reaction Ru(EtCp)2* + H* → Ru(EtCp)* + EtCpH* on Al-terminated RuAl(100), EtCpH: 1-ethylcyclopentadiene by r2SCAN+rVV10//rev-vdW-DF2 (remark: this method puts whole depositions too far uphill) → reaction energy at infinite separation of the adsorbed species -1.56 eV
Gd-substituted wurtzite AlN (16.7% cation-site substitution), (0001)-oriented film at +3% biaxial strain, single Al40Gd8N48 special quasirandom structure by LDA (remark: not checked against measurements) → longitudinal wave velocity along the c axis at constant electric displacement 8.03 km s⁻¹
initially bare monoclinic HfO2(-111), after replacing 5.3 O per nm² by 2 Br each, removal of one surface atom as HfBr4(g), 1.31 nm² cell by RPBE//r2SCAN+rVV10 (remark: not checked against measurements; a rebuilt layer, which a real surface needn't reach; an upper bound) → E_removal (easiest site found, any ligands from the surface) -0.17 eV
cyclo[C(CH2CH3)CH2CH2CH2CH2]* + * → cyclo[C(CH2CH3)CH2CH2CH2CH]* + H* over Co(0001) by r2SCAN+rVV10//rev-vdW-DF2 (remark: not checked against measurements) → reaction energy at infinite separation of the adsorbed species -0.95 eV
MoSi2(10-11) surface reaction SiHCl2* → SiCl2* + H* (hexagonal crystal structure, Si-terminated slab) by harmonic transition-state theory on optB88-vdW//rev-vdW-DF2 (remark: the same calculation in rev-vdW-DF2 missed its lab check on barriers; the saddle is mainly another motion than the bond's breaking) → lg(k_fwd/s⁻¹) at 200 °C 12.1, lg(k_fwd/s⁻¹) at 300 °C 12.1, lg(k_fwd/s⁻¹) at 400 °C 12.1, log10 of the reverse reaction rate per site in s⁻¹ at unit coverages and 300 °C 5.8
greenockite (CdS), interstitial ruthenium by DD-RSH-CAM (remark: a lower state may be missing; less sure for a partly filled d or f shell; this method missed its lab check) → transition level ε(3+/2+) measured from the VBM 0.34 eV, transition level ε(3+/2+) measured down from the CBM 2.47 eV, transition level ε(2+/+) measured from the VBM 1.22 eV, transition level ε(2+/+) measured down from the CBM 1.59 eV, transition level ε(+/0) measured from the VBM 2.75 eV, transition level ε(+/0) measured down from the CBM 0.06 eV
the aqueous conversion of [In(C2O4)3]³⁻ (octahedral, singlet, ligand bound by 6 carboxyl O) to [In(C2O4)3(H2O)]³⁻ (capped trigonal prismatic, singlet, ligand bound by 6 carboxyl O), balanced by liquid water; ligand, in any protonation state: oxalate by ωB97M-V/SMD//B3LYP-D4 with 12 explicit outer waters and a learned potential's vibrations (remark: not checked against measurements; unsure by about 10 kJ/mol) → standard Gibbs free energy change at 25 °C 2.0 kJ mol⁻¹
InGaZnO4 (amorphous, quench rate = 270 K/ps), Zn atom (bonded to 4 O; 3.88 Å from the defect) at an O vacancy (charge +2; the missing O was bonded to 2 In and 1 Ga; nearest metals Ga at 1.9 Å, In at 2.4 Å, In at 2.6 Å, Ga at 3.5 Å and Ga at 3.5 Å) by r²SCAN (remark: not checked against measurements; a learned potential made the glass; without the cell's charged background, about 0.2 eV higher per unit of positive charge; with the core hole its sign may differ) → initial-state chemical shift of the Zn 1s binding energy from its mean in the defect-free film 0.09 eV, Zn 1s binding energy shift without final-state effects, relative to the same atom in the absence of the defect 0.37 eV
a free-standing (100) film of 8 cation layers cut from tetragonal (P42/nmc) ZrO2, indexed on a 3.6 × 3.6 × 5.2 Å cell, with 3 NH3 taken up on each face per 37 Å² cell by r2SCAN+rVV10 (remark: the same calculation in HSE06 missed its lab check; some molecules are loosely bound and turn easily; sensitive to the arrangement of H; the k-mesh can miss a band edge) → ionisation energy I from bulk Ev (mean of top and bottom faces) 5.57 eV
wurtzite BeO, nickel substitutional on beryllium by DD-RSH-CAM → nearest-neighbour distance dNN of Ni (neighbour: O), charge +2 1.79 Å, magnitude of the Ni displacement from its lattice site for defect charge +2 0.01 Å, nearest-neighbour distance dNN of Ni (neighbour: O), charge +1 1.79 Å, magnitude of the Ni displacement from its lattice site for defect charge +1 0.05 Å, nearest-neighbour distance dNN of Ni (neighbour: O), charge 0 1.88 Å, magnitude of the Ni displacement from its lattice site for defect charge 0 0.09 Å
amorphous Si4O5N2, one Ar atom by rev-vdW-DF2 on r2SCAN+rVV10 geometries (remark: not checked against measurements; a learned potential made the glass) → ΔE_sol (free gas → lowest-energy site, negative if exothermic, median over 5 cells) -0.02 eV
amorphous Si3N4 with 4.3 F and 4.3 NH per nm², etch step (*N)2SiF2 + CF4(g) → (*N)SiF3 + *N(CF3) (CF4 breaking the Si-N back bond; once the site has reacted with 1 HF), at the Si that starts bonded to F at 1.58, F at 1.58, N at 1.72 and N at 1.74 Å, whose 1.72 Å bond breaks, 1.16 nm² cell by transition-state theory on HSE06-D3(BJ)//r2SCAN+rVV10 (remark: r2SCAN+rVV10 missed its lab check on barriers; its edge-sharing tetrahedra may be unusually reactive; one patch of a glass that a learned potential made; one site of one small amorphous model; the surface is metastable, as it has a lower form) → decadic logarithm of the barrier-crossing frequency per vacant site in s⁻¹ from the gas at 1 Torr and 25 °C -62.0, decadic logarithm of the barrier-crossing frequency per vacant site in s⁻¹ from the gas at 1 Torr and 250 °C -34.5, decadic logarithm of the barrier-crossing frequency per vacant site in s⁻¹ from the gas at 1 Torr and 600 °C -19.7, log₁₀[k(25 °C)/s⁻¹] for reaction from the adsorbed complex -55.5, log₁₀[k(250 °C)/s⁻¹] for reaction from the adsorbed complex -26.8, log₁₀[k(600 °C)/s⁻¹] for reaction from the adsorbed complex -11.4
Si(100)-(2×1), with one H on each dimer atom, Cl atom (in Cl3In; bonded to In, and to Si of the surface) of reacted InCl3 (inserted into a surface Si-Si bond), coverage 0.85 per nm² by HSE06 ΔSCF on r2SCAN+rVV10 geometries (remark: its lab check passed, but had no case like this; other products may be lower) → Cl 2p3/2 core ionization energy (relative to the vacuum level of the surface with no adsorbate, calibrated using one experimental peak) 204.39 eV
T-phase (P42/nmc) ZrO2 (101) film with 6 layers of metal ions and vacuum on both sides, indexed on a 3.6 × 3.6 × 5.2 Å cell, bare, doped with 1 Si for Zr per 45 Å² cell, dopants in the second cation layer by one-shot HSE06 on r2SCAN+rVV10 orbitals and geometries (remark: not checked against measurements; the k-mesh can miss a band edge) → ionization energy of the surface near the dopants 8.01 eV, ionization energy at the surface far from the dopants 7.89 eV, EEA at the dopant-side face 2.50 eV, EEA at the face opposite the dopant side 2.38 eV, computed bandgap (counting any surface states) 5.51 eV
clean Mo(110), intact adsorbed hexafluoroacetylacetone (enol), coverage = 0.89/nm2 by r2SCAN on r2SCAN+rVV10 geometries → work function (WF) of the surface with the adsorbed species 4.58 eV
non-crystalline SiO2 with 4.1 surface OH groups per square nanometer, reaction [C4H6O2]H* + RuO4 → [C4H6O2]ORuO2(OH)* at a full inhibitor layer of butanoic acid (bound by nPrCOOH + OH* → C4H7O2* + H2O; 3.4 per nm²), less one molecule per cell,, supercell area 1.45 nm², p_gas = 10 Pa by transition-state theory on optB88-vdW//r2SCAN+rVV10 (remark: not checked against measurements; one patch of a glass that a learned potential made; the slab has a lower form; with estimated vibrations) → Arrhenius parameter Ea for the rate constant from the adsorbed state at 250 °C 1.02 eV, log10 of the surface reaction rate constant relative to the adsorbed state, k in s⁻¹, T = 250 °C 2.4, log kb (base 10, backward reaction, s⁻¹) at 250 °C 0.8, log10 of the reaction probability at 250 °C -9.4
H2O2 + SiH(GeH3)(SiH3)2 → H2O + SiH(GeH3)(SiH3)(OSiH3) (in water), 1 molar in pure water, molecules treated as undissociated, explicit solvent omitted by LC-ωPBE-D3(BJ)/SMD//B3LYP-D4 (remark: checked against only a few measurements) → free energy of reaction ΔGr (T = 25 °C) -468.8 kJ mol⁻¹
*CH3CH2CH2CH2 → *CH3CH2CH2CH + *H over Pt(111) by harmonic transition-state theory on r2SCAN+rVV10//rev-vdW-DF2 (remark: the same calculation in rev-vdW-DF2 missed its lab check on barriers) → lg(k_fwd/s⁻¹) at 200 °C 7.0, lg(k_fwd/s⁻¹) at 300 °C 8.1, lg(k_fwd/s⁻¹) at 400 °C 8.8, log10 of the reverse reaction rate per site in s⁻¹ at unit coverages and 300 °C 6.1
sphalerite-structure GaN:B (4.17 at.% of cations), zero external stress, random alloy modelled by one Ga46B2N48 SQS by HSE06 on r2SCAN+rVV10 geometries (remark: not checked against measurements) → relative energy with respect to the wurtzite phase 16.0 meV per formula unit
Zr-substituted perovskite SrTiO3 (1 Zr on Ti sites per 4 formula units), (001) film biaxially strained by +3%, space group P1, axes apc ≤ bpc, single-domain state at 0 K, mechanically clamped by r2SCAN+rVV10 with PBEsol's Born charges and ε∞ (remark: this method missed its lab check; for one orientation of the dopants; the cell is polar, so this may be a frozen ferroelectric's response; its symmetry isn't settled; r2SCAN+rVV10 missed a lab check of how strain shifts anatase's soft mode; omits the quantum motion that keeps real SrTiO3 non-polar) → out-of-plane ΔP at 1 MV/cm (softer polarity) 11.07 μC cm⁻², volumetric energy storage density (ESD) at 1 MV/cm across the film thickness in the softer bias polarity 3.31 J/cm³
the gas-phase dissociation MgH(OH)⁻ → Mg(OH) + H⁻ by ωB97M-V//ωB97X-D3(BJ) (remark: not checked against measurements) → reaction energy for dissociation at 0 K 2.37 eV
gaseous ZrF4(C2H4), name: (ethylene)tetrafluorozirconium by binary-encounter-Bethe (BEB) theory on Hartree-Fock orbitals with an ωB97M-V threshold (remark: not checked against measurements; Hartree-Fock's electronic state may differ from DFT's) → total electron-impact ionization cross section Q_ion(100 eV) 11.3 Å², total electron-impact ionization cross section Q_ion(200 eV) 10.1 Å², total electron-impact ionization cross section Q_ion(500 eV) 6.53 Å², total electron-impact ionization cross section Q_ion(1000 eV) 4.13 Å²
HCl adsorbed on AlN(10-10), with one OH on each top Al and one H on each top N, coverage 1.08 per nm², reacted: split into Cl (unbound) and H (on O), 1 Cl-H bond opened by r2SCAN+rVV10 (remark: the surface is metastable, as it has a lower form) → q_Bader(adsorbate), summed over its original atoms -0.12 e, ΔE_vac on adsorption 0.71 eV
HCl adsorbed on Si-terminated CoSi2(111) precovered with 16.1 Si per nm², 1.12 nm² cell by rev-vdW-DF2 (remark: this method missed its lab check on clean surfaces) → chemisorption or physisorption energy (negative if bound) -0.20 eV, change in adsorption energy relative to the clean surface (positive = weaker binding) 0.02 eV
the gas-phase reaction CH3CH(CH3)OH → CH3CHOH + CH3 by a collision-limit estimate on CCSD(T)//PBE0-D3(BJ) with Lindemann falloff (remark: not checked against measurements) → log10 of the upper-bound rate coefficient in s⁻¹ (300 °C, 100 Pa N2 buffer gas) -13.7
reaction AlH2(hfac)* → AlH2* + hfac* on Al-terminated θ-CuAl2(001), hfac: hexafluoroacetylacetonate by rev-vdW-DF2 (remark: DFT didn't follow the whole path) → length of the breaking Al-O bond in the transition state 1.84 Å, rigid-slab imaginary frequency at the first-order saddle point, given as a positive number 149 cm^-1, Bader charge on the adsorbate in the transition state (net) -2.19 e, ZPVE correction to the forward barrier height -0.02 eV
C in Fd-3m, substitutional silver dopant by DD-RSH-CAM → nearest-neighbour distance dNN of Ag (neighbour: C), charge -1 1.88 Å, magnitude of the Ag displacement from its lattice site for defect charge -1 0.08 Å, nearest-neighbour distance dNN of Ag (neighbour: C), charge -2 1.89 Å, magnitude of the Ag displacement from its lattice site for defect charge -2 0.05 Å
SiN:H (amorphous, H content 20 at.%, model Si44N62H26), reaction Si-N + H2S → Si-SH + H-N of one molecule with one Si-N bond, at one 1.79 Å bond picked for a low transition state, with the attacked Si bonded to 1 H and 3 N, and the leaving N to 1 H and 2 Si at angles of 119° and 126° to the bond by PBE0-D3(BJ) on r2SCAN+rVV10 geometries (remark: the glass is a bond-switching model) → computed supercell bandgap at the Γ point prior to insertion of the molecule 6.19 eV, computed Γ-point electronic gap of the cell in the initial state (molecule in place, not yet reacted) 6.07 eV, computed Eg(Γ) at the transition state 5.94 eV, computed Γ-point electronic gap of the cell in the reaction's final state 6.06 eV
*CH3CO → *CH3C + *O over Rh(211) by RPBE//rev-vdW-DF2 (remark: not checked against measurements) → reaction energy at infinite separation of the adsorbed species -0.05 eV
4H-SiC, boron–vacancy pair moving on the carbon sublattice, path: the lowest for long-range travel within one plane, charge -1 by GGA-PBEsol (remark: a rival form or path lies close; not checked against measurements) → volume of migration, defined as +∂Em/∂p 1.4 Å^3, biaxial strain sensitivity of the activation energy for migration, (001) plane, tension positive -146 meV/%, lowest (signed) strain coefficient of the migration energy among orientations, under uniaxial tension along [100] -172 meV/%, maximum strain derivative of the migration barrier over orientations, uniaxial stress along [100] (tensile strain positive) 164 meV/%
ZrC in Fm-3m, neutral C vacancy by r²SCAN (remark: not checked against measurements) → formation energy relative to diamond 1.14 eV
gaseous SeO2F2⁻, doublet, anion of: difluorodioxoselenium by ωB97X-D3(BJ) → Se–O distance (center to ligand) 1.611 Å, Se–F distance (center to ligand) 1.896 Å, F–Se–F interatomic angle 142 deg, ∠F–Se–O 100 deg, O–Se–O interatomic angle 116 deg